Calculated properties

We ran r2SCAN+rVV10 on monoclinic Zr2O3Te [P2_1/c] and found that its bulk modulus B is 66 GPa. When tetragonal BaRh2Sb2 [I4/mmm] is calculated with r2SCAN+rVV10, the bulk modulus B is 70 GPa.